DFT results

- monoclinic BaCuO4Te (space group Cc): r²SCAN+rVV10 largest local moment 0.57 μB, spontaneous magnetization 0.00 T, energy change from FM to the most stable non-FM ordering -38 meV per magnetic atom
- W2FeB2 (space group P4/mbm): GGA-PBEsol average volume per atom 10.3 A^3/atom
- hexagonal AsAuYb (space group P-62m): r²SCAN D_calc 11.93 g cm⁻³, energy above the lowest-energy combination of other phases -29 meV atom⁻¹, cohesive energy Ec 3.75 eV per atom, DOS at EF 0.13 per eV per atom
- rocksalt lead(II) telluride: r²SCAN+rVV10 lowest optical phonon frequency ω_opt(Γ) 35 cm⁻¹, maximum zone-center phonon frequency with LO-TO splitting 119 cm⁻¹
- rhombohedral In6O12Re (space group R-3): r²SCAN total magnetic moment per atom 0.00 Bohr magnetons per atom
- LuScBe2Ga2 (space group P3m1): r²SCAN modulus of elasticity in shear 85.2 GPa, Young's modulus 196 GPa
- trigonal Cs2IrNiO6 (space group P-3m1): r²SCAN average volume per atom 17.6 A^3/atom
- trigonal Co4Fe5Si3 (space group P-3m1): r²SCAN D_calc 7.67 g cm⁻³, energy above the lowest-energy combination of other phases 0 meV atom⁻¹, cohesive energy Ec 5.05 eV per atom, DOS at EF 0.21 per eV per atom
- monoclinic AlLi5Se4 (space group P2_1/m): GGA-PBE average volume per atom 19.6 A^3/atom
- cubic caesium dichloroiodide (space group Pa-3): HSE theoretical direct gap Eg^dir 3.71 eV
- UNI (space group P4/nmm): r²SCAN+rVV10 (remark: the magnetic order is undecided) largest local moment 1.61 μB, spontaneous magnetization 0.32 T, absolute spin polarisation at the Fermi level 100 %, energy change from FM to the most stable non-FM ordering 0.0 meV per magnetic atom
- tetragonal Cl4MnZn (space group I-4): r²SCAN+U+rVV10 (remark: the magnetic order is undecided) largest local moment 4.35 μB, spontaneous magnetization 0.00 T, energy change from FM to the most stable non-FM ordering 0.0 meV per magnetic atom